* ZrLaSbO6 in P312, non-spin-polarized: r²SCAN crystallographic density Dx 5.69 g cm⁻³, crystal binding energy relative to isolated atoms 6.15 eV per atom
* Pt2Co in I4_1/amd: r²SCAN crystallographic density Dx 17.53 g cm⁻³, energy relative to the most stable decomposition products 26 meV atom⁻¹, crystal binding energy relative to isolated atoms 5.49 eV per atom, density of states at the Fermi level 0.80 per eV per atom
* InZn4Tb5 in P4/mmm: r²SCAN crystallographic density Dx 8.33 g cm⁻³, energy relative to the most stable decomposition products 2 meV atom⁻¹, density of states at the Fermi level 0.81 per eV per atom
* PdCs2As2 in Cmcm: r²SCAN crystallographic density Dx 5.04 g cm⁻³, energy relative to the most stable decomposition products -79 meV atom⁻¹, crystal binding energy relative to isolated atoms 2.89 eV per atom
* HgNi2Lu2 in Cmmm: r²SCAN crystallographic density Dx 11.81 g cm⁻³, energy relative to the most stable decomposition products -13 meV atom⁻¹, crystal binding energy relative to isolated atoms 4.16 eV per atom, density of states at the Fermi level 0.60 per eV per atom
* MnSi15N32 in R-3: r²SCAN crystallographic density Dx 4.34 g cm⁻³, energy relative to the most stable decomposition products 377 meV atom⁻¹, crystal binding energy relative to isolated atoms 5.31 eV per atom
* orthorhombic MgGeN2 in Pna2_1: r²SCAN crystallographic density Dx 4.41 g cm⁻³, energy relative to the most stable decomposition products -257 meV atom⁻¹, crystal binding energy relative to isolated atoms 4.51 eV per atom [measured: density = 4.41 g/cm³ (X-ray density, X-ray powder diffraction)]
* ReAu4SrBa8O16 in Pm: r²SCAN crystallographic density Dx 7.07 g cm⁻³, energy relative to the most stable decomposition products 116 meV atom⁻¹, crystal binding energy relative to isolated atoms 4.89 eV per atom
* Fe3Zr in P-4m2: r²SCAN crystallographic density Dx 7.54 g cm⁻³, energy relative to the most stable decomposition products 4 meV atom⁻¹, crystal binding energy relative to isolated atoms 5.07 eV per atom, density of states at the Fermi level 0.49 per eV per atom
* Ta2ZrC2 in Immm: r²SCAN+rVV10 crystallographic density Dx 11.44 g cm⁻³, energy relative to the most stable decomposition products 56 meV atom⁻¹, crystal binding energy relative to isolated atoms 8.40 eV per atom, density of states at the Fermi level 0.29 per eV per atom
* MgGa2SiN4 in Pmn21: r²SCAN crystallographic density Dx 4.69 g cm⁻³, energy relative to the most stable decomposition products 6 meV atom⁻¹, crystal binding energy relative to isolated atoms 4.91 eV per atom
* tetragonal Cu2S: r²SCAN+rVV10 crystallographic density Dx 6.14 g cm⁻³, energy relative to the most stable decomposition products 26 meV atom⁻¹, crystal binding energy relative to isolated atoms 3.98 eV per atom [measured: density = 5.93 g/cm³ (tetragonal, quenched high-pressure form, specific gravity); Cu2S (phase not stated): cohesive energy = 3.55 eV per atom (heats of formation)]
* alpha-Zn3P2: r²SCAN crystallographic density Dx 4.69 g cm⁻³, energy relative to the most stable decomposition products -72 meV atom⁻¹, crystal binding energy relative to isolated atoms 2.51 eV per atom [measured: density = 4.55 g/cm³ (tetragonal D5_9 type)]
* BiPd2Rh in Pmma: r²SCAN+rVV10 crystallographic density Dx 13.23 g cm⁻³, energy relative to the most stable decomposition products 62 meV atom⁻¹, crystal binding energy relative to isolated atoms 4.46 eV per atom, density of states at the Fermi level 0.50 per eV per atom
* GaMn5 in C2/m: r²SCAN crystallographic density Dx 6.52 g cm⁻³, energy relative to the most stable decomposition products 22 meV atom⁻¹, crystal binding energy relative to isolated atoms 3.26 eV per atom, density of states at the Fermi level 0.63 per eV per atom
* Sr3GeN3 in R-3: r²SCAN+rVV10 crystallographic density Dx 4.79 g cm⁻³, energy relative to the most stable decomposition products 1 meV atom⁻¹, crystal binding energy relative to isolated atoms 4.33 eV per atom
* Sb3AsS6 in R3m: r²SCAN+rVV10 crystallographic density Dx 4.51 g cm⁻³, energy relative to the most stable decomposition products 98 meV atom⁻¹, crystal binding energy relative to isolated atoms 3.17 eV per atom
* SnIn4Se8 in R3m: r²SCAN+rVV10 crystallographic density Dx 5.74 g cm⁻³, energy relative to the most stable decomposition products 12 meV atom⁻¹, crystal binding energy relative to isolated atoms 3.33 eV per atom
* MgCs4Cl6 in R-3c: r²SCAN+rVV10 crystallographic density Dx 3.38 g cm⁻³, energy relative to the most stable decomposition products 21 meV atom⁻¹, crystal binding energy relative to isolated atoms 3.49 eV per atom
* BiSc6Se5 in C2/m: r²SCAN crystallographic density Dx 5.63 g cm⁻³, energy relative to the most stable decomposition products 54 meV atom⁻¹, crystal binding energy relative to isolated atoms 4.87 eV per atom, density of states at the Fermi level 0.54 per eV per atom
* USrBa2O6 in P2_1/c: r²SCAN crystallographic density Dx 6.63 g cm⁻³, energy relative to the most stable decomposition products -31 meV atom⁻¹, crystal binding energy relative to isolated atoms 6.18 eV per atom
* Cd2Si2As3P in C2: r²SCAN crystallographic density Dx 4.80 g cm⁻³, energy relative to the most stable decomposition products 3 meV atom⁻¹
* Hf24Ge24N in Pm, no spin: r²SCAN crystallographic density Dx 11.38 g cm⁻³, crystal binding energy relative to isolated atoms 5.78 eV per atom, density of states at the Fermi level 0.264 per eV per atom
* Pd5Ba in P6/mmm: r²SCAN crystallographic density Dx 9.58 g cm⁻³, energy relative to the most stable decomposition products -15 meV atom⁻¹, crystal binding energy relative to isolated atoms 4.12 eV per atom, density of states at the Fermi level 0.91 per eV per atom [measured: density = 9.66 g/cm³ (CaCu5 type, X-ray density, X-ray powder diffraction)]
* CrFeLaCaO6 in Pc: r²SCAN crystallographic density Dx 5.62 g cm⁻³, energy relative to the most stable decomposition products 31 meV atom⁻¹, crystal binding energy relative to isolated atoms 5.85 eV per atom
* Hg3BeSe4 in I-42m: r²SCAN+rVV10 crystallographic density Dx 7.59 g cm⁻³, energy relative to the most stable decomposition products 38 meV atom⁻¹, crystal binding energy relative to isolated atoms 2.50 eV per atom
* VHfO4 in C2/m: r²SCAN+U crystallographic density Dx 6.25 g cm⁻³, energy relative to the most stable decomposition products 45 meV atom⁻¹
* IrScLa in P4/nmm: r²SCAN+rVV10 crystallographic density Dx 8.86 g cm⁻³, energy relative to the most stable decomposition products 15 meV atom⁻¹, crystal binding energy relative to isolated atoms 6.08 eV per atom, density of states at the Fermi level 1.06 per eV per atom
* W8InLu7O32 in C2: r²SCAN+U crystallographic density Dx 9.77 g cm⁻³, energy relative to the most stable decomposition products 18 meV atom⁻¹
* Ag2CdGeS4 in Pmn21: r²SCAN crystallographic density Dx 4.78 g cm⁻³, energy relative to the most stable decomposition products -10 meV atom⁻¹, crystal binding energy relative to isolated atoms 3.26 eV per atom [measured: density = 4.8334 g/cm³ (orthorhombic, Pmn2_1, X-ray density)]
* WFeLaCaO6 in P1: r²SCAN+U+rVV10 crystallographic density Dx 6.91 g cm⁻³, energy relative to the most stable decomposition products 38 meV atom⁻¹
* Hf3Sb3H in Cmcm, non-spin-polarized: r²SCAN crystallographic density Dx 10.82 g cm⁻³, crystal binding energy relative to isolated atoms 4.79 eV per atom, density of states at the Fermi level 0.103 per eV per atom